Calculated properties

Within collision-limit rate theory on PW6B95-D3(BJ)//ωB97X-D3(BJ), the gas-phase protolysis Co(tmeda)Cl2 + (CH3)3CNH2 → Co((CH3)3CNH)(tmeda)Cl + HCl (tmeda: tetramethylethylenediamine) (remark: the same calculation in ωB97M-V missed its lab check on rates; no saddle was found, and the real rate may be far lower) is found to have an upper-bound log₁₀[k_∞(100 °C)/(cm³ molec⁻¹ s⁻¹)] of -29.1, an upper-bound log₁₀[k_∞(200 °C)/(cm³ molec⁻¹ s⁻¹)] of -25.3, an upper-bound log₁₀[k_∞(300 °C)/(cm³ molec⁻¹ s⁻¹)] of -22.8 and an upper-bound log₁₀[k_∞(400 °C)/(cm³ molec⁻¹ s⁻¹)] of -21.1.
Within collision-limit rate theory on PBE0-D3(BJ)//ωB97X-D3(BJ), the gas-phase protolysis Ga(OH)2F + H2O → Ga(OH)3 + HF (remark: the same calculation in ωB97M-V missed its lab check on rates; no saddle was found, and the real rate may be far lower) is found to have an upper-bound log₁₀[k_∞(100 °C)/(cm³ molec⁻¹ s⁻¹)] of -13.5, an upper-bound log₁₀[k_∞(200 °C)/(cm³ molec⁻¹ s⁻¹)] of -12.7, an upper-bound log₁₀[k_∞(300 °C)/(cm³ molec⁻¹ s⁻¹)] of -12.1 and an upper-bound log₁₀[k_∞(400 °C)/(cm³ molec⁻¹ s⁻¹)] of -11.7.
Within collision-limit rate theory on PW6B95-D3(BJ)//ωB97X-D3(BJ), the gas-phase protolysis Ni(acac)2 + CH3CH(CH3)OH → Ni(CH3CH(CH3)O)(acac) + Hacac (Hacac: acetylacetone (enol), acac: acetylacetonate) (remark: the same calculation in ωB97M-V missed its lab check on rates; no saddle was found, and the real rate may be far lower; a ground state's spin is unsure) is found to have an upper-bound log₁₀[k_∞(100 °C)/(cm³ molec⁻¹ s⁻¹)] of -22.9, an upper-bound log₁₀[k_∞(200 °C)/(cm³ molec⁻¹ s⁻¹)] of -19.9, an upper-bound log₁₀[k_∞(300 °C)/(cm³ molec⁻¹ s⁻¹)] of -18.0 and an upper-bound log₁₀[k_∞(400 °C)/(cm³ molec⁻¹ s⁻¹)] of -16.7.
the gas-phase ligand exchange ScBr3 + BCl3 → ScBr2Cl + BBrCl2 was studied in collision-limit rate theory on PBE0-D3(BJ)//ωB97X-D3(BJ) (remark: not checked against measurements; no saddle was found, and the real rate may be far lower), where its upper-bound log₁₀[k_∞(100 °C)/(cm³ molec⁻¹ s⁻¹)] equals -10.4, its upper-bound log₁₀[k_∞(200 °C)/(cm³ molec⁻¹ s⁻¹)] equals -10.0, its upper-bound log₁₀[k_∞(300 °C)/(cm³ molec⁻¹ s⁻¹)] equals -9.8 and its upper-bound log₁₀[k_∞(400 °C)/(cm³ molec⁻¹ s⁻¹)] equals -9.7.
gas-phase silyl group transfer between YCl3 and SiHCl3 producing Y(SiCl3)Cl2 and HCl was studied in collision-limit rate theory on PW6B95-D3(BJ)//ωB97X-D3(BJ) (remark: not checked against measurements; no saddle was found, and the real rate may be far lower; a species has a lower isomer; an atom bridges the metal and another atom in the product), where its upper-bound log₁₀[k_∞(100 °C)/(cm³ molec⁻¹ s⁻¹)] equals -29.6, its upper-bound log₁₀[k_∞(200 °C)/(cm³ molec⁻¹ s⁻¹)] equals -25.5, its upper-bound log₁₀[k_∞(300 °C)/(cm³ molec⁻¹ s⁻¹)] equals -22.8 and its upper-bound log₁₀[k_∞(400 °C)/(cm³ molec⁻¹ s⁻¹)] equals -20.8.
Within collision-limit rate theory on r2SCAN-D4//ωB97X-D3(BJ), the gas-phase protolysis MoH(O)2Br + H2 → MoH2(O)2 + HBr (remark: the same calculation in ωB97M-V missed its lab check on rates; no saddle was found, and the real rate may be far lower) is found to have an upper-bound log₁₀[k_∞(100 °C)/(cm³ molec⁻¹ s⁻¹)] of -30.2, an upper-bound log₁₀[k_∞(200 °C)/(cm³ molec⁻¹ s⁻¹)] of -25.6, an upper-bound log₁₀[k_∞(300 °C)/(cm³ molec⁻¹ s⁻¹)] of -22.6 and an upper-bound log₁₀[k_∞(400 °C)/(cm³ molec⁻¹ s⁻¹)] of -20.6.
the vapor-phase conversion of TiHI3 and BH3 into TiH2I2 and BH2I by exchange of ligands was studied in collision-limit rate theory on PBE0-D3(BJ)//ωB97X-D3(BJ) (remark: not checked against measurements; no saddle was found, and the real rate may be far lower; the pair may be trapped as a complex), where its upper-bound log₁₀[k_∞(100 °C)/(cm³ molec⁻¹ s⁻¹)] equals -24.4, its upper-bound log₁₀[k_∞(200 °C)/(cm³ molec⁻¹ s⁻¹)] equals -20.8, its upper-bound log₁₀[k_∞(300 °C)/(cm³ molec⁻¹ s⁻¹)] equals -18.5 and its upper-bound log₁₀[k_∞(400 °C)/(cm³ molec⁻¹ s⁻¹)] equals -16.8.
the gas-phase ligand exchange CuI + SiH2Cl2 → CuH + SiHCl2I was studied in collision-limit rate theory on ωB97M-V//ωB97X-D3(BJ) (remark: not checked against measurements; no saddle was found, and the real rate may be far lower; a second search found a slower path, over a saddle), where its upper-bound log₁₀[k_∞(100 °C)/(cm³ molec⁻¹ s⁻¹)] equals -22.0, its upper-bound log₁₀[k_∞(200 °C)/(cm³ molec⁻¹ s⁻¹)] equals -19.4, its upper-bound log₁₀[k_∞(300 °C)/(cm³ molec⁻¹ s⁻¹)] equals -17.6 and its upper-bound log₁₀[k_∞(400 °C)/(cm³ molec⁻¹ s⁻¹)] equals -16.4.
the reaction CuI + HN(CH3)2 → Cu(N(CH3)2) + HI in the gas phase was studied in collision-limit rate theory on ωB97M-V//ωB97X-D3(BJ) (remark: this method missed its lab check on rates; no saddle was found, and the real rate may be far lower; the pair may be trapped as a complex), where its upper-bound log₁₀[k_∞(100 °C)/(cm³ molec⁻¹ s⁻¹)] equals -36.7, its upper-bound log₁₀[k_∞(200 °C)/(cm³ molec⁻¹ s⁻¹)] equals -31.0, its upper-bound log₁₀[k_∞(300 °C)/(cm³ molec⁻¹ s⁻¹)] equals -27.2 and its upper-bound log₁₀[k_∞(400 °C)/(cm³ molec⁻¹ s⁻¹)] equals -24.5.
the homogeneous gas-phase protolytic reaction between SnCl2 and CH3CH2OH producing Sn(CH3CH2O)Cl and HCl was studied in collision-limit rate theory on PBE0-D3(BJ)//ωB97X-D3(BJ) (remark: the same calculation in ωB97M-V missed its lab check on rates; no saddle was found, and the real rate may be far lower), where its upper-bound log₁₀[k_∞(100 °C)/(cm³ molec⁻¹ s⁻¹)] equals -17.9, its upper-bound log₁₀[k_∞(200 °C)/(cm³ molec⁻¹ s⁻¹)] equals -16.3, its upper-bound log₁₀[k_∞(300 °C)/(cm³ molec⁻¹ s⁻¹)] equals -15.2 and its upper-bound log₁₀[k_∞(400 °C)/(cm³ molec⁻¹ s⁻¹)] equals -14.5.
Within collision-limit rate theory on CCSD(T)//ωB97X-D3(BJ), the vapor-phase conversion of HfH3Cl and BH3 into HfH4 and BH2Cl by exchange of ligands (remark: not checked against measurements; no saddle was found, and the real rate may be far lower; the pair may be trapped as a complex) is found to have an upper-bound log₁₀[k_∞(100 °C)/(cm³ molec⁻¹ s⁻¹)] of -27.8, an upper-bound log₁₀[k_∞(200 °C)/(cm³ molec⁻¹ s⁻¹)] of -23.9, an upper-bound log₁₀[k_∞(300 °C)/(cm³ molec⁻¹ s⁻¹)] of -21.4 and an upper-bound log₁₀[k_∞(400 °C)/(cm³ molec⁻¹ s⁻¹)] of -19.6.
the insertion reaction ReCl5 + SiF2 → Re(SiClF2)Cl4 in the gas phase was studied in collision theory for hard spheres 5 Å across (remark: not checked against measurements; no saddle was found, and the real rate may be far lower; may be far slower at low pressure; a second search found a slower path, over a saddle), where its upper-bound log₁₀[k_∞(100 °C)/(cm³ molec⁻¹ s⁻¹)] equals -9.5, its upper-bound log₁₀[k_∞(200 °C)/(cm³ molec⁻¹ s⁻¹)] equals -9.5, its upper-bound log₁₀[k_∞(300 °C)/(cm³ molec⁻¹ s⁻¹)] equals -9.4 and its upper-bound log₁₀[k_∞(400 °C)/(cm³ molec⁻¹ s⁻¹)] equals -9.4.